Computed values

formula	symmetry	case	functional	remark	result
Zn5Ir6Al	Immm, orthorhombic	uniaxially strained by +1% along [100]	SevenNet-0 (machine-learned potential)	-	volume 14.0 Å3/atom
FeGaSi	C2/m, monoclinic	-	PBEsol+DMFT	-	maximum long-time d-shell magnetic moment in the paramagnetic phase 0.497 μB; largest equal-time local magnetic moment of any d shell 1.725 μB; QP mass enhancement 1.635
PdAu2CuIn2	P3m1, trigonal	-	DFT (PBEsol)	-	DOS within ~0.2 eV of E_F 0.258 states/eV per atom
Pd2AuSn	P4/mmm, tetragonal	-	DFT (r2SCAN)	without LO-TO splitting	ω_max(Γ) 182 cm^-1
Sc2TaCo	Imm2	-	r2SCAN-L	-	DOS within ~0.2 eV of E_F 0.826 states/eV per atom; mean Fermi speed 2.719 10⁵ m/s
BaZnCd6	P4/mmm, tetragonal	-	mTASK	-	computed E_g 0.00 eV
tetraindium triselenide	Pnnm, orthorhombic	-	DFT (PBEsol)	doubtful: it includes the strain energy of another functional's geometry	ΔH_f -0.40 eV/atom
Si7C6Ge	R3m, rhombohedral	external pressure of 2 GPa	DFT-LDA	-	volume 11.4 Å3/atom
silver zinc iodide	Aem2, orthorhombic	-	GFN1-xTB (tight binding)	-	volume 35.8 Å3/atom
Ni2CoCuIn8	P422, tetragonal	-	r2SCAN+rVV10	-	ΔH_f -0.06 eV/atom
ScFeGe	I4/mmm, tetragonal	treated as non-magnetic	WC	doubtful: it includes the strain energy of another functional's geometry	energy relative to the ferromagnetically initialized state 1.49 meV per Fe atom
Fe5Pt4Ni	P4/mmm, tetragonal	uniaxially strained by +1.5% along [001]	DFT (PBEsol)	-	DOS within ~0.2 eV of E_F 0.665 states/eV per atom; spin polarisation in the vicinity of the Fermi level -39.49 %; largest atomic spin magnetic moment 2.882 μB; uniaxial stress (+ tensile, − compressive) 3.487 GPa